DFT results

1. P42/nmc-phase HfO2 with 4.69% O-site vacancies left uncompensated, Hf32O61 cell at its equilibrium lattice parameters: DFT (r2SCAN) (remark: not checked against measurements; the tetragonal cell has distorted in this method) shortest edge of the pseudocubic cell 5.056 Å, middle edge of the pseudocubic cell 5.059 Å, longest edge of the pseudocubic cell 5.188 Å
2. the gas-phase oxygen transfer MoO2(acac)2 + CO → MoO(acac)2 + CO2, acac: acetylacetonate: ωB97M-V//ωB97X-D3(BJ) (remark: spin-contaminated) Eckart tunneling factor at the highest transition state (100 °C) 2.3, Eckart tunneling factor at the highest transition state (200 °C) 1.6, Eckart tunneling factor at the highest transition state (300 °C) 1.4, Eckart tunneling factor at the highest transition state (400 °C) 1.3
3. RuO2(a) → RuO(a) + O(a) on the Ru(0001) surface with a preadsorbed oxygen density of 3.9 atoms/nm², 1.02 nm² surface supercell: harmonic transition-state theory on r2SCAN+rVV10//rev-vdW-DF2 (remark: the same calculation in rev-vdW-DF2 missed its lab check on clean surfaces' barriers; the layer rearranges into a higher form than its reference, and a lower one may exist; any barrier to entering the layer is left out) log10 of the reaction probability per collision from the gas (300 °C, if the layer doesn't block it) 0.0
4. electron attachment to an isolated GeH2(CF3) molecule with dissociation into neutral GeH2 and the CF3⁻ anion: CCSD(T)//ωB97X-D3(BJ) (remark: not checked against measurements) thermochemical threshold energy at 0 K 0.33 eV
5. a 6-atom Sb cluster on Mo(110), lowest form found, unreacted with the surface: RPBE (remark: the same calculation in r2SCAN+rVV10 missed its lab check) binding energy per atom against isolated adatoms (positive if bound) -0.19 eV, binding energy per atom against free atoms (positive if bound) 3.93 eV, energy to split into adsorbed clusters of 4 and 2 atoms -0.01 eV, energy to split into adsorbed clusters of 3 and 3 atoms -0.22 eV
6. aqueous-phase acidic hydrolysis of the silicon–nitrogen bond by H3O⁺ in silicon nitride modeled as the Si(NH2)2(OH)-NHSiH3 cluster, no further explicit waters, etchant at 1 mol/L, associative path: LC-ωPBE-D3(BJ)/SMD//B3LYP-D4 (remark: this method missed its lab check; with so few waters the separated reactants lie too high, so the etchant seems too reactive) Gibbs energy of the product complex relative to the separated reactants (25 °C) -115.8 kJ/mol
7. low-density non-crystalline InGaZnO4 (mass density 4.75 g/cm³), H atom (neighbours Zn at 1.84 Å (which has 4 O), In at 2.00 Å (5 O), In at 2.07 Å (4 O); nearest O at 2.53 and 2.76 Å; H at 2.19 Å) at an O vacancy holding two H (charge 0; as two H on metals; the missing O was bonded to 2 In, 1 Ga and 1 Zn; nearest metals Zn at 2.0 Å, Ga at 2.4 Å, In at 2.5 Å, In at 2.5 Å and Ga at 3.3 Å): DFT (r2SCAN) (remark: such values missed their lab check, which had only other elements; a learned potential made the glass; the sign means little, as η is near 1) quadrupole coupling C_Q of ²H -0.034 MHz, field-gradient asymmetry η 0.94
8. 180° ferroelectric domain wall lying in the (10-10) plane of wurtzite Zn0.833Ca0.167O, zigzag IDB* wall, 1 random configuration, cell size 216 sites: LDA on r2SCAN+rVV10 geometries (remark: not checked against measurements) wall energy 149 mJ/m²
9. amorphous In-Ga-Zn oxide (In:Ga:Zn = 1:4:1), H atom (neighbours Zn at 1.74 Å (which has 4 O), Zn at 1.76 Å (4 O); nearest O at 2.28 and 2.42 Å) with the most spin in its sphere at interstitial H (charge 0; as H on metal; nearest metals Zn at 1.7 Å, Zn at 1.8 Å, Ga at 2.9 Å, Ga at 3.0 Å and In at 3.1 Å): LAK on r2SCAN geometries (remark: a learned potential made the glass; the structure isn't a minimum in HSE06; this form is never the stable one in HSE06) net s spin on the atom (in its PAW sphere) 0.196 electrons
10. wz-Al0.75Sc0.25N with a cation-site Ga concentration of 16.7%, (0001) film, +3% biaxial strain, one Al28Sc12Ga8N48 SQS, lowest-barrier unconstrained switching path found, 48 f.u.: HSE06 on r2SCAN+rVV10 geometries (remark: not checked against measurements) switching barrier 58.1 meV per formula unit
11. Sn-substituted In2O3 (Ia-3, 6.25% of the In sublattice, dopant concentration 1.9×10²¹ cm⁻³), neutral dopant in a periodic supercell, site coordinated by 6 O, undoped r2SCAN lattice parameters, site symmetry -3, without SOC: TASK on r2SCAN geometries (remark: not checked against measurements; another form is close in energy, and other methods may prefer it) Fermi level above the conduction band edge (undoped host with as many electrons in rigid bands) 1.593 eV, density of states at the Fermi level (undoped host with as many electrons in rigid bands) 2.4e+21 per eV per cm³
12. fcc Au(111) / bcc Mo(110) junction, listed bottom to top, 14:15 surface-cell match, strain ≤ 1%, close-packed rows parallel: LAK + Landauer transport (remark: the same calculation in r2SCAN missed its lab check; an idealized interface) specific resistance 1.95 fΩ m², mean electron reflection probability (incident from the lower Au) 60.8 %, mean electron reflection probability (incident from the upper Mo) 69.8 %, Landauer conductance per area 0.3348 ×10¹⁵ S/m²